{"compound": "Pa3TeBr7", "space_group": "P3m1, no. 156", "method": "r2SCAN+rVV10", "magnetisation [T]": 0.19}
{"compound": "CuMg30TiO32", "space_group": "P4/mmm, no. 123", "method": "r2SCAN+U", "magnetisation [T]": 0.019}